- PdCa6Ge2 (P-62m, no. 189): r²SCAN electric field gradient (EFG) Vzz at palladium nuclei 5.93 ×10²¹ V/m², asymmetry parameter of the electric field gradient at Pd 0.00, magnitude of the Pd quadrupole coupling constant 94.6 MHz, highest nuclear quadrupole resonance frequency of palladium 28.4 MHz, electric field gradient (EFG) Vzz at germanium nuclei 2.46 ×10²¹ V/m², asymmetry parameter of the electric field gradient at Ge 0.00
- Ba2YTaO6 (I4/m), Mg on Y's site: r2SCAN with HSE06 band edges acceptor ionization energy (0/-) 0.88 eV, transition level ε(0/-) measured down from the CBM 4.19 eV
- Ca3La4Co2 (C2/m): r²SCAN worst-axis ρ0λ 61.1 ×10⁻¹⁶ Ω m²
- Ti2InC (P63/mmc): HSE06+SOC S_undoped(300 K) with DOS scattering 8 μV/K, S_undoped(600 K) with DOS scattering 12 μV/K
- CaIrGa (Imma): r²SCAN magnitude of the Ir quadrupole coupling constant 521 MHz, highest nuclear quadrupole resonance frequency of iridium 273 MHz
- AuNiFe2 (P4mm, no. 99): r2SCAN+SOC anisotropy constant K 0.91 MJ/m³, E_MCA 0.099 meV per magnetic atom, magnetocrystalline anisotropy field μ₀H_A 1.6 T, magnetic hardness parameter 0.73, upper bound on (BH)_max 423 kJ/m³
- AlY3S (Pnma, no. 62): r2SCAN+rVV10 net spin moment 0.00 μB/atom
- IrCo3Hf4 (R-3m, no. 166): r2SCAN+SOC anisotropy constant K 0.19 MJ/m³, E_MCA 0.051 meV per magnetic atom, magnetocrystalline anisotropy field μ₀H_A 1.4 T, magnetic hardness parameter 1.46
- SnAuPdLa (P-6m2, no. 187): r²SCAN magnitude of the Au quadrupole coupling constant 104 MHz, highest nuclear quadrupole resonance frequency of gold 51.9 MHz
- Mg3YLa12 (P4/mmm, no. 123): r²SCAN electric field gradient (EFG) Vzz at yttrium nuclei -1.18 ×10²¹ V/m²
- PdHgRbCl5 (C2/c, no. 15): r2SCAN+rVV10 electric field gradient (EFG) Vzz at mercury nuclei -26.7 ×10²¹ V/m², asymmetry parameter of the electric field gradient at Hg 0.75
- MoIBr3 (C2/m, no. 12): r²SCAN magnetic ordering (Curie) temperature 185 K, mean-field transition temperature TMF 242 K, Weiss temperature θW 242 K, spin-wave bandwidth 100 meV, stiffness constant D in the magnon dispersion E = Dq² 360 meV Å², exchange stiffness 1.9 pJ/m
- germanium/Si0.65625Ge0.25Sn0.09375 heterojunction, coherently strained to (001)-oriented Ge: HSE06+SOC (remark: the electron barrier from the first layer into the second missed its lab check) conduction band discontinuity ΔEc (positive if higher in Si0.65625Ge0.25Sn0.09375) -0.303 eV
- W6Ni6C (Fd-3m): r²SCAN energy of the lowest-lying plasmon 21.87 eV
- Co2MoTi3 (P4/mmm, no. 123): r²SCAN second-order elastic constant C44 50.7 GPa
- Ir2V3Ta3 (R32, no. 155): r²SCAN electric field gradient (EFG) Vzz at iridium nuclei 0.44 ×10²¹ V/m², asymmetry parameter of the electric field gradient at Ir 0.00, magnitude of the Ir quadrupole coupling constant 8.73 MHz, highest nuclear quadrupole resonance frequency of iridium 4.36 MHz
- F-43m CuCl(100) on I-42d ZnGeP2(100), fit 2: r2SCAN+rVV10 with HSE06 band edges (remark: this method missed its lab check) valence band discontinuity ΔEv (positive if higher in CuCl) -0.39 eV, conduction band discontinuity ΔEc (positive if higher in CuCl) 0.11 eV
- InAlAs2(001)/gold interface: r2SCAN with HSE06 band edges (remark: this method failed a lab check: a barrier's change between two contacts on one III–V crystal; this method failed a lab check: a barrier's change between two nitrides or other such compounds on Si or Ge) n-type barrier height 0.66 eV, p-type barrier height 0.70 eV
- Th5Os2Au2 (Cmce): r²SCAN magnitude of the Au quadrupole coupling constant 151 MHz, highest nuclear quadrupole resonance frequency of gold 86.8 MHz
- InPtTm (P-62m, no. 189): r²SCAN energy of the lowest-lying plasmon 12.08 eV, hyperbolic spectral bandwidth Δ(ħω) 0.00 eV
- LaV2O9I (Pbcm, no. 57), vanadium self-interstitial, chemical potentials set by the host's decomposition products: r2SCAN with HSE06 band edges (remark: further charges may be stable) E_f(q = +5, EF = E_VBM) -4.51 eV, E_f(q = +4, EF = E_VBM) -3.17 eV, E_f(q = +3, EF = E_VBM) -0.98 eV, E_f(q = +2, EF = E_VBM) 0.85 eV
- Sr3Ir4Sn4 (I-43m): r²SCAN electric field gradient (EFG) Vzz at iridium nuclei -4.49 ×10²¹ V/m², asymmetry parameter of the electric field gradient at Ir 0.00
- GaIrMg (I212121, no. 24): r²SCAN magnitude of the Ir quadrupole coupling constant 592 MHz, highest nuclear quadrupole resonance frequency of iridium 296 MHz
- amorphous O0.6667Ti0.3333, substitutional Co on the Ti site: HSE06 (remark: this method failed its lab check; a learned potential made the glass) σ of ε(-1/-2) − E_VBM over sites 0.38 eV